Calculated properties

Within GAM, a (101) slab of tetragonal Mg₂Sc₂Ir₄B (space group I4/mmm, #139) (18.7 Å thick layer) is found to have an E_vac − E_F of 3.9 eV.
A Te_{Sb} center in monoclinic FrPbSb (space group C2/m, #12) (sublattice concentration 1/12) was studied in r2SCAN meta-GGA, where its unit-cell edge length a equals 14.51 Å, its cell parameter along the b axis equals 4.729 Å, its unit-cell parameter c equals 9.220 Å, its ⟨d⟩ from the doped site to its 3 NNs equals 3.143 Å and its volumetric strain based on volume per atom equals 0.666 %.